Computed values

At the SevenNet-l3i5 (machine-learned potential) level, ordered Hf$_{0.5}$Ti$_{1.5}$Ni$_2$GaBi (space group C2) shows a ΔE$_f$ of -0.4 eV atom⁻¹.

At the r2SCAN level, the V$_{\mathrm{Zr}}^{0}$ defect in a sheet of ordered Hf$_{0.5}$Zr$_{0.5}$S$_{0.5}$Se$_{1.5}$ (calculated in a cell of 48 atoms) (remark: doubtful) shows an ionization potential (IP) of 6.1 eV.

At the PBEsol level, Pb5STe4 (space group R-3m) shows a hole eff. mass (directional harmonic avg.) of 0.109 mₑ, a G$_{Hill}$ of 27.59 GPa, a Young's modulus E in the Hill approximation of 69.32 GPa, a second-order elastic constant C$_{11}$ of 82.75 GPa and a second-order elastic constant C$_{12}$ of 23.23 GPa.

According to r2SCAN, the (100) face of MgAgZn$_2$ (space group I-4m2) (thickness t = 8.2 Å) has a surface energy per unit area of 1.0 J/m^2.

At the PBEsol level, the (110) surface of Pd4NiAl5 (space group P4/mmm) (8.5 Å film) shows a WF of 4.8 eV.

According to PBEsol, a neutral Ta vacancy (site 3 of 4) in Ta15Ru (space group Pm-3m) (32-atom cell) has an electronic DOS in a window of about ±0.4 eV centered on the Fermi energy of 1.113 states/eV per atom.

At the r2SCAN level, the (11-20) face of CaY$_2$Te$_3$ (space group P-3m1) (thickness t = 8.7 Å) shows a WF of 2.9 eV.

According to LDA, the V$_{\mathrm{Se}}^{0}$ defect in Cu$_2$ZnSiSe$_2$Te$_2$ (space group Fmm2) (relative to the pure elements, supercell of 32 atoms) (remark: doubtful: it includes the strain energy of another functional's geometry) has a formation energy E$_f$ of 3.2 eV.

At the r2SCAN level, a neutral Rh vacancy in Sc4RhPd2Au (space group R-3m) (32-atom cell) shows an electronic DOS in a window of about ±0.4 eV centered on the Fermi energy of 0.637 states/eV per atom.

At the PBEsol level, Sc substituting for Sr (14-fold site) in Ba2Sr3InGa5 (space group P-6m2) (1 in 12) shows a ΔE$_{sub}$ of 0.5 eV.

According to TM, the Sn$_{\mathrm{Ge}}$ defect in α-cristobalite germanium(IV) oxide (space group P4$_1$2$_1$2) (1 of 8 replaced) (remark: doubtful: it includes the strain energy of another functional's geometry) has a ΔE$_{sub}$ of 0.8 eV.

At the PET-OMAD-S (machine-learned potential) level, CaZnGa$_3$ (space group I-4m2) shows a lowest zone-center optical phonon frequency (negative if imaginary) of 51.36 1/cm.

According to SevenNet-l3i5 (machine-learned potential), the (101) face of alpha-tellurium(IV) oxide (space group P4$_1$2$_1$2) (thickness t = 12.2 Å) has a surface energy per unit area of 0.3 J/m^2.

According to r2SCAN, the (110) face of CoPtNi$_2$ (space group P4mm) (thickness t = 7.4 Å) has an electronic DOS in a window of about ±0.2 eV centered on the Fermi energy of 1.094 states/eV per atom, a spin polarization around the Fermi energy of -63.54 % and a maximum atom-resolved spin moment of 2.163 Bohr magnetons.

According to PBEsol+DMFT, a (10-10) thin film of TiPdIn (about 8 Å thick, with magnesium in place of the outermost indium) has a maximum long-time d-shell magnetic moment in the paramagnetic phase of 0.471 Bohr magnetons, a largest instantaneous d-electron local moment of 1.760 Bohr magnetons and an effective mass enhancement of 1.331.

According to r²SCAN+SOC, the (10-10) surface of Ta3Nb3Pt2 (space group R32) (10.5 Å film) has a computed energy gap of 0.0 eV.

According to r2SCAN, the V$_{\mathrm{Sb}}^{0}$ defect (site 1 of 2) in La$_8$Sb$_5$Te (space group I-4) (calculated in a cell of 28 atoms) has an electronic DOS in a window of about ±0.4 eV centered on the Fermi energy of 0.988 states/eV per atom.

At the r²SCAN-L level, the Pt$_{\mathrm{Al}}$ defect in H-phase Ti$_2$AlC (1 of 8 replaced) shows an electronic DOS in a window of about ±0.4 eV centered on the Fermi energy of 0.510 states/eV per atom.

At the r2SCAN level, the (100) surface of Pt2Al (space group Pnma) (8.1 Å film) shows a mean nearest-neighbor separation of 2.562 angstrom, a slab thickness between the outermost nuclei of 7.297 angstrom and a separation of the closest pair of atoms of 2.507 angstrom.

At the vdW-DF2 level, the (111) face of Mg$_2$Rh$_6$C (space group Fm-3m) (thickness t = 18.1 Å) shows an electronic DOS in a window of about ±0.2 eV centered on the Fermi energy of 0.784 states/eV per atom.

According to PBEsol, the W$_{\mathrm{V}}$ defect (site 1 of 3) in V$_5$Mo (space group P-3m1) (1 of 30 replaced) has a ΔE$_{sub}$ of -0.1 eV.

According to r²SCAN+SOC, the V$_{\mathrm{N}}^{0}$ defect (4-fold site) in SrHf$_2$N$_3$ (space group Immm) (calculated in a cell of 30 atoms) has an electronic DOS in a window of about ±0.4 eV centered on the Fermi energy of 0.294 states/eV per atom.

At the MS1 level, the Se$_{\mathrm{Ga}}^{0}$ defect in In$_2$GaTe$_2$Se (space group I4mm) (relative to the pure elements, supercell of 30 atoms) (remark: doubtful: it includes the strain energy of another functional's geometry) shows a formation energy E$_f$ of 0.6 eV.

At the PBEsol level, In$_2$Te (space group C2/m) shows a volume of 29 Å3/atom.

At the rev-vdW-DF2 level, ordered RuGe$_{0.125}$Si$_{0.875}$ (space group P4/mmm) shows an electronic DOS in a window of about ±0.4 eV centered on the Fermi energy of 0.186 states/eV per atom.

According to r2SCAN, the Br$_{\mathrm{O}}$ defect (6-fold site) in antiferrodistortive strontium titanium trioxide (1 of 24 replaced) (remark: doubtful) has a net spin magnetisation per cell of 0.261 Bohr magnetons and a maximum atom-resolved spin moment of 0.035 Bohr magnetons.

At the r²SCAN+rVV10 level, the Hf$_{\mathrm{Sc}}$ defect in Sc$_2$CrSbO$_8$ (space group Cmmm) (1 of 8 replaced) shows a net spin magnetisation per cell of 5 Bohr magnetons and a maximum atom-resolved spin moment of 1.425 Bohr magnetons.

At the GAM level, the (110) face of barium zinc oxysulfide (space group Pca2$_1$) (thickness t = 10.2 Å) (remark: doubtful: it includes the strain energy of another functional's geometry) shows a surface energy per unit area of 0.4 J/m^2.

According to LDA, the F$_{\mathrm{i}}^{0}$ defect in ordered InSe$_{0.875}$S$_{0.125}$ (space group P3m1) (calculated in a cell of 48 atoms) has a computed HOMO-LUMO energy gap ΔE$_{HL}$ of 0.000 eV.

According to MACE-MPA-0 (machine-learned potential), Pd$_7$In$_3$ (space group C2/m) has a ΔE$_f$ of -0.5 eV atom⁻¹.

According to HSE06, the (100) face of Ag$_4$Cu$_3$ (space group I4mm) (thickness t = 7.1 Å) (remark: doubtful) has an electronic DOS in a window of about ±0.2 eV centered on the Fermi energy of 0.235 states/eV per atom.

According to PBEsol+DMFT, Ti$_3$TaNb$_3$C$_7$ (space group R3m) has a maximum long-time d-shell magnetic moment in the paramagnetic phase of 0.088 Bohr magnetons and a largest instantaneous d-electron local moment of 1.657 Bohr magnetons.